First-principles data

Nb₂FePt₉ (P4/mmm, tetragonal) / DFT (r2SCAN) / avg. Bader charge (Nb) 1.73 e / avg. Bader charge (Fe) 0.95 e / avg. Bader charge (Pt) -0.49 e
Sc₃Zr₃IrTe₂ (P6̄2m, hexagonal) / DFT (r2SCAN) / avg. Bader charge (Sc) 1.39 e / avg. Bader charge (Zr) 0.79 e / avg. Bader charge (Ir) -2.87 e / avg. Bader charge (Te) -1.83 e
ZnGa₂Te₄ (I4̄2m, tetragonal) / r²SCAN+rVV10 / avg. Bader charge (Zn) 0.55 e / avg. Bader charge (Ga) 0.69 e / avg. Bader charge (Te) -0.48 e
V₆Zn₇ (R3̄m, rhombohedral) / DFT (r2SCAN) / avg. Bader charge (V) 0.58 e / avg. Bader charge (Zn) -0.50 e
K₃Ca₂SnCl₉ (P3̄m1, trigonal) / r²SCAN+rVV10 / avg. Bader charge (K) 0.91 e / avg. Bader charge (Ca) 1.57 e / avg. Bader charge (Sn) 1.38 e / avg. Bader charge (Cl) -0.81 e
Sr₂AgAl₃Ge₄ (P4̄m2, tetragonal) / DFT (r2SCAN) / avg. Bader charge (Sr) 1.40 e / avg. Bader charge (Ag) -0.34 e / avg. Bader charge (Al) 1.43 e / avg. Bader charge (Ge) -1.69 e
TaGeSi (P4/nmm, tetragonal) / DFT (r2SCAN) / avg. Bader charge (Ta) 1.09 e / avg. Bader charge (Ge) -0.60 e / avg. Bader charge (Si) -0.49 e
FeCuAl₂ (Fm3̄m, cubic) / DFT (r2SCAN) / avg. Bader charge (Fe) -1.73 e / avg. Bader charge (Cu) -1.39 e / avg. Bader charge (Al) 1.56 e
Ca₃Pt₅Ga₆ (Pmmn, orthorhombic) / DFT (r2SCAN) / avg. Bader charge (Ca) 1.41 e / avg. Bader charge (Pt) -1.35 e / avg. Bader charge (Ga) 0.42 e
BaAu6Ga2Ge2 (P-1) / DFT (r2SCAN) / avg. Bader charge (Ba) 1.47 e / avg. Bader charge (Au) -0.60 e / avg. Bader charge (Ga) 0.61 e / avg. Bader charge (Ge) 0.45 e
ScAu₄Zn₂Al (R3̄m, rhombohedral) / DFT (r2SCAN) / avg. Bader charge (Sc) 1.68 e / avg. Bader charge (Au) -1.13 e / avg. Bader charge (Zn) 0.47 e / avg. Bader charge (Al) 1.91 e
LaPdAg₂ (Cmcm, orthorhombic) / DFT (r2SCAN) / avg. Bader charge (La) 1.56 e / avg. Bader charge (Pd) -0.70 e / avg. Bader charge (Ag) -0.43 e
Cu₄AgSn (F4̄3m, cubic) / DFT (r2SCAN) / avg. Bader charge (Cu) -0.09 e / avg. Bader charge (Ag) -0.02 e / avg. Bader charge (Sn) 0.40 e
Sc₂ZrRu (Immm, orthorhombic) / DFT (r2SCAN) / avg. Bader charge (Sc) 1.11 e / avg. Bader charge (Zr) 0.44 e / avg. Bader charge (Ru) -2.66 e
TiNbCu (P2₁/m, monoclinic) / DFT (r2SCAN) / avg. Bader charge (Ti) 1.10 e / avg. Bader charge (Nb) -0.19 e / avg. Bader charge (Cu) -0.91 e
Pd₁₂PtAu₃ (P4/mmm, tetragonal) / DFT (r2SCAN) / avg. Bader charge (Pd) 0.06 e / avg. Bader charge (Pt) -0.20 e / avg. Bader charge (Au) -0.16 e
SrCa₃Hf₄O₁₂ (Pm, monoclinic) / DFT (r2SCAN) / avg. Bader charge (Sr) 1.60 e / avg. Bader charge (Ca) 1.60 e / avg. Bader charge (Hf) 2.69 e / avg. Bader charge (O) -1.43 e
LaMg₅ (Cmmm, orthorhombic) / DFT (r2SCAN) / avg. Bader charge (La) 0.58 e / avg. Bader charge (Mg) -0.12 e
C₁₀H₅F₅Fe (P2₁/m, monoclinic) / r²SCAN+rVV10 / avg. Bader charge (Fe) 0.78 e / avg. Bader charge (C) 0.21 e / avg. Bader charge (H) 0.10 e / avg. Bader charge (F) -0.68 e
Na₂SnF₄ (C2/c, monoclinic) / DFT (r2SCAN) / avg. Bader charge (Na) 0.90 e / avg. Bader charge (Sn) 1.55 e / avg. Bader charge (F) -0.84 e
Ba2Sr6Ca3 (Immm) / DFT (r2SCAN) / avg. Bader charge (Ba) 0.61 e / avg. Bader charge (Sr) 0.38 e / avg. Bader charge (Ca) -1.16 e
Y₂AgSi (Amm2, orthorhombic) / DFT (r2SCAN) / avg. Bader charge (Y) 1.66 e / avg. Bader charge (Ag) -1.58 e / avg. Bader charge (Si) -1.75 e
Pd₅Sb (C2/m, monoclinic) / DFT (r2SCAN) / avg. Bader charge (Pd) -0.15 e / avg. Bader charge (Sb) 0.75 e
BaLa₃Te₄ (Cmmm, orthorhombic) / r²SCAN+rVV10 / avg. Bader charge (Ba) 1.26 e / avg. Bader charge (La) 1.54 e / avg. Bader charge (Te) -1.47 e